Computed values

an unsupported (111) nanosheet comprising 6 cationic layers of orthorhombic Pca21-ZrO₂ (polar axis c, 1 × (OH⁻ on +P face, H⁺ on −P face) per 46 Å² cell, 2 La on Zr sites and 1 O vacancy per cell, dopants in the outermost cation plane on the positive side) was studied in one-shot HSE06 on r2SCAN+rVV10 orbitals and geometries (remark: not checked against measurements), where its solution energy E_sol of La from hexagonal La₂O₃, with release of monoclinic ZrO₂ equals -1.112 eV per La.